First-principles data

At the HSE06@PBE level, LaBiAl2O6 (space group R32) (+1% biaxial strain in the (0001) plane) shows a calculated band gap of 3.88 eV.

According to LDA, trigonal PbGeBr6 (space group P312) has a calculated band gap of 0.76 eV.